Simulation summary

Formula	Symmetry	Case	Theory	Remark	Result
Si atom adsorbed on the Si termination of MnP-type RhSi(001)	-	most stable bulk-truncated termination	PBEsol + transition-state theory with r²SCAN vibrations	the same calculation in r2SCAN missed its lab check on pure metals' adatoms; its lowest form is Si vacancy plus 2 × Si adatom; a lower form of the defect may exist; this ideal face wouldn't be stable in equilibrium	log10 of the defect's own diffusion coefficient in cm²/s at 300 °C (along [010]) -9.5
Sc adatom on the Al/Sc-terminated L1_2-Al3Sc(100) surface	-	most stable bulk-truncated termination	r²SCAN + transition-state theory with r²SCAN vibrations	this method missed its lab check on pure metals' adatoms; uses lower magnetic states in which it wasn't relaxed	log10 of the defect's own diffusion coefficient in cm²/s at 300 °C -5.5; log10 of the surface mass-transport diffusivity δD in cm³/s at 100 °C (stoichiometric crystal) -48.6; log10 of the surface mass-transport diffusivity δD in cm³/s at 300 °C (stoichiometric crystal) -34.8; log10 of the surface mass-transport diffusivity δD in cm³/s at 400 °C (stoichiometric crystal) -31.0
AuAl	P21/m	interstitial Al, cell with β = 92°	PBEsol + transition-state theory with r²SCAN vibrations	the same calculation in r2SCAN missed its lab check on diffusion in compounds; a lower path may exist	log10 of the defect's own diffusion coefficient in cm²/s at 300 °C (across (001)) -9.6
the Al adatom on Al/Au-terminated fluorite AuAl2(110)	-	ideal cut	RPBE + transition-state theory with r²SCAN vibrations	the same calculation in r2SCAN missed its lab check on pure metals' adatoms; this ideal face wouldn't be stable in equilibrium	log10 of the defect's own diffusion coefficient in cm²/s at 300 °C (across [-110]) -10.9
lanthanum disilicide	I41/amd	V_La-V_Si divacancy	r²SCAN + transition-state theory with r²SCAN vibrations	this method missed its lab check on diffusion in compounds; a lower path may exist	log10 of the defect's own diffusion coefficient in cm²/s at 300 °C (in the basal plane) -18.6
isolated Ti adatom on C54-structured TiSi2(111) with Si termination	-	ideal cut, with a the shortest axis and c the longest	RPBE + transition-state theory with r²SCAN vibrations	the same calculation in r2SCAN missed its lab check on pure metals' adatoms; a lower path may exist; uses lower magnetic states in which it wasn't relaxed; another, rearranged cut of this plane is lower; the path runs obliquely to this direction	log10 of the defect's own diffusion coefficient in cm²/s at 300 °C (along [-110]) -15.5; log10 of the surface mass-transport diffusivity δD in cm³/s at 100 °C (along [-110], stoichiometric crystal) -47.6; log10 of the surface mass-transport diffusivity δD in cm³/s at 300 °C (along [-110], stoichiometric crystal) -34.5; log10 of the surface mass-transport diffusivity δD in cm³/s at 400 °C (along [-110], stoichiometric crystal) -30.8
NiAl3	Pnma	Al_Ni-V_Ni pair	r²SCAN + transition-state theory with r²SCAN vibrations	this method missed its lab check on diffusion in compounds; a lower path may exist	log10 of the defect's own diffusion coefficient in cm²/s at 300 °C (along c) -26.5
the Al adatom on Al/Nb-terminated D022 Al3Nb(112)	-	ideal cut	PBEsol + transition-state theory with r²SCAN vibrations	the same calculation in r2SCAN missed its lab check on pure metals' adatoms; uses lower magnetic states in which it wasn't relaxed	log10 of the defect's own diffusion coefficient in cm²/s at 300 °C (across [11-1]) -5.1; log10 of the surface mass-transport diffusivity δD in cm³/s at 100 °C (across [11-1], stoichiometric crystal) -24.6; log10 of the surface mass-transport diffusivity δD in cm³/s at 300 °C (across [11-1], stoichiometric crystal) -19.4; log10 of the surface mass-transport diffusivity δD in cm³/s at 400 °C (across [11-1], stoichiometric crystal) -18.0
Al3Hf	I4/mmm	interstitial Al, D022 structure	PBEsol + transition-state theory with r²SCAN vibrations	the same calculation in r2SCAN missed its lab check on diffusion in compounds	log10 of the defect's own diffusion coefficient in cm²/s at 300 °C (along c) -13.4
Al adatom on the Al-terminated (101) surface of I4/mmm Al4Ca	-	most stable bulk-truncated termination	PBEsol + transition-state theory with r²SCAN vibrations	the same calculation in r2SCAN missed its lab check on pure metals' adatoms; this ideal face wouldn't be stable in equilibrium	log10 of the defect's own diffusion coefficient in cm²/s at 300 °C (along [010]) -4.9
Si vacancy on the Hf/Si-terminated (001) surface of C49 HfSi2	-	ideal, unreconstructed surface	PBEsol + transition-state theory with r²SCAN vibrations	the same calculation in r2SCAN missed its lab check on pure metals' adatoms; this ideal face wouldn't be stable in equilibrium	log10 of the defect's own diffusion coefficient in cm²/s at 300 °C (along [100]) -10.7; log10 of the surface mass-transport diffusivity δD in cm³/s at 100 °C (along [100], stoichiometric crystal) -37.7; log10 of the surface mass-transport diffusivity δD in cm³/s at 300 °C (along [100], stoichiometric crystal) -28.0; log10 of the surface mass-transport diffusivity δD in cm³/s at 400 °C (along [100], stoichiometric crystal) -25.3
Ta_ads on Si-terminated C40-TaSi2(10-10)	-	as-cleaved surface cell kept, top atoms shifted to the lowest minimum found	r²SCAN + transition-state theory with r²SCAN vibrations	this method missed its lab check on pure metals' adatoms; its lowest form is Ta on Si's site plus Si adatom; a lower path may exist; uses lower magnetic states in which it wasn't relaxed; this form of the face wouldn't be stable in equilibrium	log10 of the defect's own diffusion coefficient in cm²/s at 300 °C (across [010]) -20.8; log10 of the surface mass-transport diffusivity δD in cm³/s at 100 °C (across [010], stoichiometric crystal) -62.1; log10 of the surface mass-transport diffusivity δD in cm³/s at 300 °C (across [010], stoichiometric crystal) -43.7; log10 of the surface mass-transport diffusivity δD in cm³/s at 400 °C (across [010], stoichiometric crystal) -38.6
Zr adatom on the Al/Zr-terminated L1_2-Zr3Al(100) surface	-	as-cleaved surface cell kept, top atoms shifted to the lowest minimum found	PBEsol + transition-state theory with r²SCAN vibrations	the same calculation in r2SCAN missed its lab check on pure metals' adatoms; its lowest form is Zr on Al's site plus Al adatom	log10 of the defect's own diffusion coefficient in cm²/s at 300 °C -11.6; log10 of the surface mass-transport diffusivity δD in cm³/s at 100 °C (stoichiometric crystal) -41.9; log10 of the surface mass-transport diffusivity δD in cm³/s at 300 °C (stoichiometric crystal) -30.5; log10 of the surface mass-transport diffusivity δD in cm³/s at 400 °C (stoichiometric crystal) -27.3
LuSi	Cmcm	interstitial Lu	RPBE + transition-state theory with r²SCAN vibrations	the same calculation in r2SCAN missed its lab check on diffusion in compounds; its lowest form is Lu on Si's site plus Si interstitial	log10 of the defect's own diffusion coefficient in cm²/s at 300 °C (along b) -16.4
Si adatom on Si-terminated fluorite CoSi2(311)	-	most stable bulk-truncated termination	RPBE + transition-state theory with r²SCAN vibrations	the same calculation in r2SCAN missed its lab check on pure metals' adatoms; the vibrations may not be converged with the k-points; this ideal face wouldn't be stable in equilibrium	log10 of the defect's own diffusion coefficient in cm²/s at 300 °C (along [0-11]) -7.8
AlCu	C2/m	Cu_Al-V_Al pair, angle between the a and c axes of 125°	r²SCAN + transition-state theory with r²SCAN vibrations	this method missed its lab check on diffusion in compounds; its lowest form is Cu vacancy plus 2 × Cu on Al's site; a lower path may exist	log10 of the defect's own diffusion coefficient in cm²/s at 300 °C (along a) -14.1
Ru	P63/mmc	Ru vacancy	PBEsol + transition-state theory with r²SCAN vibrations	the same calculation in r2SCAN missed its lab check on diffusion in compounds, but not in pure metals	log10 of the defect's own diffusion coefficient in cm²/s at 300 °C (along c) -22.4
adsorbed Zr atom on Si-terminated ZrSi(010) (CrB type)	-	most stable bulk-truncated termination	PBEsol + transition-state theory with r²SCAN vibrations	the same calculation in r2SCAN missed its lab check on pure metals' adatoms; uses lower magnetic states in which it wasn't relaxed	log10 of the defect's own diffusion coefficient in cm²/s at 300 °C (along [001]) -6.8; log10 of the surface mass-transport diffusivity δD in cm³/s at 100 °C (along [001], stoichiometric crystal) -52.5; log10 of the surface mass-transport diffusivity δD in cm³/s at 300 °C (along [001], stoichiometric crystal) -37.4; log10 of the surface mass-transport diffusivity δD in cm³/s at 400 °C (along [001], stoichiometric crystal) -33.2
nickel monosilicide	Pnma	V_Ni-V_Si divacancy	PBEsol + transition-state theory with r²SCAN vibrations	the same calculation in r2SCAN missed its lab check on diffusion in compounds	log10 of the defect's own diffusion coefficient in cm²/s at 300 °C (along b) -8.5
zirconium disilicide	Cmcm	zirconium monovacancy (V_Zr)	PBEsol + transition-state theory with r²SCAN vibrations	the same calculation in r2SCAN missed its lab check on diffusion in compounds; a lower path may exist	log10 of the defect's own diffusion coefficient in cm²/s at 300 °C (along a) -44.3
the Si adatom on Ni-terminated δ-Ni2Si(100)	-	ideal cut, lowest-energy termination	RPBE + transition-state theory with r²SCAN vibrations	the same calculation in r2SCAN missed its lab check on pure metals' adatoms	log10 of the defect's own diffusion coefficient in cm²/s at 300 °C (along [010]) -9.6; log10 of the surface mass-transport diffusivity δD in cm³/s at 100 °C (along [010], stoichiometric crystal) -28.6; log10 of the surface mass-transport diffusivity δD in cm³/s at 300 °C (along [010], stoichiometric crystal) -22.3; log10 of the surface mass-transport diffusivity δD in cm³/s at 400 °C (along [010], stoichiometric crystal) -20.5
Ca atom adsorbed on the Ca termination of CrB-type CaSi(010)	-	most stable bulk-truncated termination	r²SCAN + transition-state theory with r²SCAN vibrations	this method missed its lab check on pure metals' adatoms; uses lower magnetic states in which it wasn't relaxed	log10 of the defect's own diffusion coefficient in cm²/s at 300 °C (across [001]) -7.7; log10 of the surface mass-transport diffusivity δD in cm³/s at 100 °C (across [001], stoichiometric crystal) -39.0; log10 of the surface mass-transport diffusivity δD in cm³/s at 300 °C (across [001], stoichiometric crystal) -28.6; log10 of the surface mass-transport diffusivity δD in cm³/s at 400 °C (across [001], stoichiometric crystal) -25.7
Mo3Al8	C2/m	aluminum monovacancy (V_Al), angle between the a and c axes of 101°	r²SCAN + transition-state theory with r²SCAN vibrations	this method missed its lab check on diffusion in compounds; the path runs obliquely to this direction	log10 of the defect's own diffusion coefficient in cm²/s at 300 °C (along c) -12.8
AlCu3	Pmmn	Cu_Al-V_Al pair, in the setting with a < b	PBEsol + transition-state theory with r²SCAN vibrations	the same calculation in r2SCAN missed its lab check on diffusion in compounds; its lowest form is Cu vacancy plus 2 × Cu on Al's site	log10 of the defect's own diffusion coefficient in cm²/s at 300 °C (along b) -11.7
diplatinum silicide	I4/mmm	silicon self-interstitial (Si_i)	PBEsol + transition-state theory with r²SCAN vibrations	the same calculation in r2SCAN missed its lab check on diffusion in compounds; a lower path may exist	log10 of the defect's own diffusion coefficient in cm²/s at 300 °C (along c) -14.5
yttrium monosilicide	Cmcm	V_Y-V_Si divacancy	RPBE + transition-state theory with r²SCAN vibrations	the same calculation in r2SCAN missed its lab check on diffusion in compounds; a lower path may exist	log10 of the defect's own diffusion coefficient in cm²/s at 300 °C (along b) -15.7
Si adatom on Ni/Si-terminated fluorite NiSi2(110)	-	ideal, unreconstructed surface	RPBE + transition-state theory with r²SCAN vibrations	the same calculation in r2SCAN missed its lab check on pure metals' adatoms; this ideal face wouldn't be stable in equilibrium	log10 of the defect's own diffusion coefficient in cm²/s at 300 °C (across [-110]) -8.8
vanadium trialuminide	I4/mmm	aluminum self-interstitial (Al_i), D0_22 structure	RPBE + transition-state theory with r²SCAN vibrations	the same calculation in r2SCAN missed its lab check on diffusion in compounds	log10 of the defect's own diffusion coefficient in cm²/s at 300 °C (in the basal plane) -8.5
LuAl2	Fd-3m	lutetium self-interstitial (Lu_i)	RPBE + transition-state theory with r²SCAN vibrations	the same calculation in r2SCAN missed its lab check on diffusion in compounds; its lowest form is Lu on Al's site plus Al interstitial; a lower path may exist	log10 of the defect's own diffusion coefficient in cm²/s at 300 °C -18.1
palladium silicide	P-62m	silicon self-interstitial (Si_i)	r²SCAN + transition-state theory with r²SCAN vibrations	this method missed its lab check on diffusion in compounds; the vibrations may not be converged with the k-points; a lower path may exist; the crystal distorts easily, so it may depend on the cell; may be far off, as the crystal is nearly unstable; an unusually large prefactor, for which the harmonic approximation is untested	log10 of the defect's own diffusion coefficient in cm²/s at 300 °C (in the basal plane) -24.4
Al adatom on Al-terminated D019 Al3Y(10-11)	-	most stable bulk-truncated termination	RPBE + transition-state theory with r²SCAN vibrations	the same calculation in r2SCAN missed its lab check on pure metals' adatoms; this ideal face wouldn't be stable in equilibrium	log10 of the defect's own diffusion coefficient in cm²/s at 300 °C (along [010]) -8.9
Al adatom on Al-terminated D023 Al3Zr(001)	-	most stable bulk-truncated termination	r²SCAN + transition-state theory with r²SCAN vibrations	this method missed its lab check on pure metals' adatoms; this ideal face wouldn't be stable in equilibrium	log10 of the defect's own diffusion coefficient in cm²/s at 300 °C -7.0